Simulation summary

AuSi in Pnma, lattice parameters set to AuAl values | TPSS | calculated band gap 0.00 eV
silver lanthanum molybdate in I-4, at a pressure of 10 GPa | GGA-PBEsol | calculated band gap 2.01 eV
lanthanum oxysulfide in Pnnm | HSE | calculated band gap 3.91 eV
CsLiMnTe2 in I-4m2, (001) plane strained biaxially by +0.8% | HSEsol (remark: not the ground state) | calculated band gap 2.02 eV
YWN3 in R3c, at a pressure of 5 GPa | r²SCAN | calculated band gap 1.87 eV
Na2LiTlI4 in Cmmm | r²SCAN | calculated band gap 3.24 eV
Sn2TiS3Se3 in P3m1 | rVV10 | calculated band gap 0.28 eV
AuAsS in Pnma, on the lattice of CuAsS | r2SCAN+D4 | calculated band gap 0.00 eV